| compound | symmetry | case | functional | minimum surface energy among terminations of the (110) plane [J/m2] | Φ_(110) (most stable termination) [eV] |
|---|---|---|---|---|---|
| Zr4BN | Imma, #74 | face: (1 1 0) | DFT-r2SCAN | 1.73 | 3.60 |
| Ti5Te4 | I4/m | face: (1 1 0) | DFT-PBEsol | 0.52 | 3.76 |
| Sc-Pt-Zn compound Sc3PtZn2 | P-3m1, #164 | face: (1 1 0) | DFT-r2SCAN | 1.32 | 3.73 |